Simulation summary

At the DFT-r2SCAN level, Ga2CrV3N2 [P3m1] shows a bulk modulus K of 161 GPa.
According to r2SCAN+U, Mo4Y4O11 [Pbam] has a bulk modulus K of 136 GPa.
At the DFT-r2SCAN level, EuGe2-type CaSi2 [P-3m1] shows a bulk modulus K of 65 GPa.
According to DFT-r2SCAN, CoTi4 [I4/m] has a bulk modulus K of 122 GPa.
According to DFT-r2SCAN, Al2ZnSeS3 [P1] has a bulk modulus K of 50 GPa.
According to DFT-r2SCAN, InZn4Ca5 [P4/mmm] has a bulk modulus K of 37 GPa.
According to DFT-r2SCAN, Pt6B [C2/c] has a bulk modulus K of 248 GPa.
At the r2SCAN+rVV10 level, chromium antimony trisulfide [P2_1/m] shows a bulk modulus K of 39 GPa.